Calculated properties

| Crystal | Symmetry | Functional | Result |
|---|---|---|---|
| Ag₂Pd₃Y₃ | P6₃/mcm | r²SCAN | electric field gradient Vzz at Y -4.44 ×10²¹ V/m²; yttrium electric field gradient (EFG) asymmetry parameter 0.55; electric field gradient Vzz at Pd -7.13 ×10²¹ V/m²; palladium electric field gradient (EFG) asymmetry parameter 0.28; magnitude of e²qQ/h at the Pd site 114 MHz; highest Pd NQR frequency 33.6 MHz |
| TaRh₂Ge | Cmcm | r²SCAN | electric field gradient Vzz at Ge -5.13 ×10²¹ V/m²; germanium electric field gradient (EFG) asymmetry parameter 0.54; magnitude of e²qQ/h at the Ge site 24.3 MHz; highest Ge NQR frequency 3.95 MHz |
| Sr3Zn4Al2 | C2/m | r²SCAN | electric field gradient Vzz at Al 1.92 ×10²¹ V/m²; aluminum electric field gradient (EFG) asymmetry parameter 0.97; magnitude of e²qQ/h at the Al site 6.80 MHz; highest Al NQR frequency 1.81 MHz |
| Al₅Zn₂ | C2/c | r²SCAN | electric field gradient Vzz at Zn -1.39 ×10²¹ V/m²; zinc electric field gradient (EFG) asymmetry parameter 0.70; magnitude of e²qQ/h at the Zn site 4.09 MHz; highest Zn NQR frequency 1.14 MHz |
| Ir₃Ni₂Mg₃B | P6̄2m | r²SCAN | electric field gradient Vzz at Mg 0.14 ×10²¹ V/m²; magnesium electric field gradient (EFG) asymmetry parameter 0.98; magnitude of e²qQ/h at the Mg site 0.655 MHz; highest Mg NQR frequency 0.174 MHz; electric field gradient Vzz at Ni -1.68 ×10²¹ V/m²; nickel electric field gradient (EFG) asymmetry parameter 0.00 |
| Zn₂Ag₂F₇ | Fd3̄m | r²SCAN | electric field gradient Vzz at Ag 14.6 ×10²¹ V/m²; silver electric field gradient (EFG) asymmetry parameter 0.00; electric field gradient Vzz at Zn 3.14 ×10²¹ V/m²; zinc electric field gradient (EFG) asymmetry parameter 0.00; magnitude of e²qQ/h at the Zn site 9.25 MHz; highest Zn NQR frequency 2.77 MHz |
| MgCa₃O₄ | P4/mmm | r²SCAN | electric field gradient Vzz at Mg -1.67 ×10²¹ V/m²; magnesium electric field gradient (EFG) asymmetry parameter 0.00; magnitude of e²qQ/h at the Mg site 8.03 MHz; highest Mg NQR frequency 2.41 MHz |
| C₈H₁₆CuN₈Pt | P1̄ | r2SCAN+rVV10 | electric field gradient Vzz at Cu -8.28 ×10²¹ V/m²; copper electric field gradient (EFG) asymmetry parameter 0.15; magnitude of e²qQ/h at the Cu site 44.1 MHz; highest Cu NQR frequency 22.1 MHz |